When BaGaSbS4 (P21/m) is calculated with r2SCAN+rVV10 and r2SCAN, the hole-polaron mass m_pol is 3.7 m0.
We ran r2SCAN + spin-orbit coupling on CaMnAgP (P4/nmm) and found that its magnetocrystalline anisotropy constant is 0.10 MJ/m³ and its MCA energy is 0.052 meV per magnetic atom.
We ran r2SCAN+rVV10 on Ba6InN (C2/m) and found that its magnitude of e²qQ/h at the N site is 0.420 MHz and its highest NQR transition frequency for N is 0.332 MHz.
When Mg2Pd6Au (P42/mnm) is calculated with DFT (r2SCAN), the magnitude of e²qQ/h at the Au site is 159 MHz and the highest NQR transition frequency for Au is 79.5 MHz.